| crystal | symmetry | system | functional | workfunction [eV] | measured |
|---|---|---|---|---|---|
| Au2SbTe | R-3m | (11-20) surface, 4.0 Å film | mTASK | 4.4 | - |
| Ba2IrO4 (barium iridium oxide) | I4/mmm | (100) surface plane, d_slab = 6.0 Å | HSE03 | 3.5 | - |
| Ag2Al intermetallic | C2/c | (001) surface plane, d_slab = 11.5 Å | r2SCAN+rVV10 | 4.7 | - |
| Mg3AgCu2 intermetallic | P4/mmm | (110) surface plane, d_slab = 6.6 Å | r²SCAN | 4.0 | - |
| TiPd3 intermetallic | I4/mmm | (100) surface plane, d_slab = 3.9 Å | PBEsol | 4.8 | - |
| Sr3Pd2As3 (strontium palladium arsenide) | Cmcm | (110) surface plane, d_slab = 8.1 Å | MS1 | 3.1 | - |
| In4AsSb3 | C2/m | (010) surface, 6.2 Å film | r2SCAN+D3(BJ)-ATM | 4.4 | - |
| YRuSi (yttrium ruthenium silicide) | Pnma | (010) surface plane, d_slab = 8.6 Å | r2SCAN+rVV10 | 3.8 | - |
| Nb8Ir intermetallic | I4/mmm | (110) surface plane, d_slab = 6.8 Å | PBEsol | 4.6 | - |
| Sc2Co2Si (scandium cobalt silicide) | C2/c | (010) surface plane, d_slab = 10.0 Å | r²SCAN | 3.7 | - |
| epsilon1-Cu3Ge | Pmmn | (001) surface plane, d_slab = 4.5 Å | PBEsol | 4.7 | Cu3Ge (ε1 (orthorhombic), Pmmn): work function 4.47 eV (film, epitaxial on c-plane sapphire, twinned, average over surface, KPFM) |
| CsCu5Se3 (cesium copper selenide) | Pmma | (100) surface plane, d_slab = 19.8 Å | vdW-DF2 | 4.5 | - |
| Pd3AgZn intermetallic | C2/m | (001) surface plane, d_slab = 14.1 Å | r2SCAN+SOC | 4.4 | - |
| Sc4ZrRu5 intermetallic | P4/mmm | (110) surface plane, d_slab = 4.5 Å | HISS | 3.8 | - |
| TaNiSi (tantalum nickel silicide) | P-62m | (10-10) surface plane, d_slab = 21.2 Å | r²SCAN | 3.9 | - |
| La3Ir | - | (100) film, about 11 Å thick, with Pr for the outermost La | PBEsol | 3.0 | - |